DFT results

| Compound | Symmetry | Theory | Volume [Å³ per atom] |
|---|---|---|---|
| Au2CdGeS4 | Pmn21 | DFT-PBEsol | 22.1 |